Compound	Space group	System	Theory	Remark	Result
(NSeS)(NS2)7(AsF6)8	Cm	-	rev-vdW-DF2	-	mass per unit volume 2.83 g cm⁻³; formation energy ΔE_cp relative to the most competing phases 74 meV atom⁻¹
Cu2Cd3P10	R3m	-	r²SCAN	-	net magnetization 0.00 μ_B/atom
Ni32Si32B	R3	no spin	r²SCAN	-	formation energy -0.32 eV per atom
Mg3Hg12RuS16	Fmm2	(1 2 0) face	r2SCAN+rVV10	perhaps lowered by a distortion	surface energy 0.50 J m-2
La2BiTe	R-3m	-	r²SCAN	-	shear modulus of elasticity 29 GPa; E 74 GPa
InGa3(NO2)4(NO3)16	I-4	-	HSE06+D3	-	formation energy -0.38 eV per atom
ordered TiGe0.5Si1.5	Pmmn	-	r²SCAN	-	compression modulus 129 GPa
Gd2Ru3Al	R-3m	-	r²SCAN	-	formation energy -0.45 eV per atom
BiInSe3	P-3m1	ISPIN = 1	rev-vdW-DF2	-	atomic volume 27.9 Å^3/atom
TiSiO4	F-43m	-	derived from HSE06, and from the study of self-trapping (r2SCAN, with the carrier's self-interaction removed), with any spin-orbit correction	-	computed self-trapped electron level above the VBM (any SOC correction included in the gap) 4.11 eV
InGa4Sb5	R3m	Pd on In's site	the study of a defect (r2SCAN+rVV10, against HSE06's band edges)	-	formation energy of the defect with the Fermi level at mid-gap, under growth conditions that favour it 1.25 eV
Nd3BiO6	R-3	-	r²SCAN	-	formation energy -3.00 eV per atom
Mn4FeGa	Cmmm	(311) surface, slab: large	r²SCAN	-	ΔE_C* (r2SCAN) 2.24 eV; ΔE_O* (r2SCAN) -1.25 eV; E_ads(C) − E_ads(O) (r2SCAN) 3.50 eV
Cd3W(H2PO3)8·4H2O	P1	-	r2SCAN+rVV10	-	shear modulus of elasticity 16 GPa; E 43 GPa
Cu2PdTe6	P-31m	-	r2SCAN+rVV10	-	formation energy -0.13 eV per atom
Sr2CaWO6	I4/m	-	r²SCAN	-	mass per unit volume 5.94 g cm⁻³; formation energy ΔE_cp relative to the most competing phases 17 meV atom⁻¹; cohesive energy E_c 6.11 eV per atom